formula  symmetry  method  bulk modulus B [GPa]
Cr3Sn  Pm-3n  PET-OMat-S (machine-learned potential)  210
Ti3Ru4Zn  R-3m  PET-OMat-S (machine-learned potential)  196
Zr2CoRuSi2  C2/m  HISS  205
Ga6Te2Se3S  P3m1  rev-vdW-DF2  29